Simulation summary

Formula & System & Functional & Remark & d_min(O–O) [angstrom] & Longest O-O bond distance [angstrom] & Height along the surface normal, measured from the adsorbate-free slab's topmost heavy atom [angstrom] \\
\hline
α-cristobalite SiO₂(101) with 4.9 Q³ silanols/nm² & O atom (in C9H17N2O3Zr; bonded to 2 O) of the adsorbed product of the step O-Zr(C5H5)(NMe2)2* + O3 → O-Zr(C5H5)(NMe2)(NMeCH2-OOOH)* (earlier: ZrCp(NMe2)3 binds at O-H and loses NMe2 as HNMe2), at a coverage of 0.61/nm² & r²SCAN+rVV10 & the product may have lower forms & 1.41 & 1.47 & 2.5 \\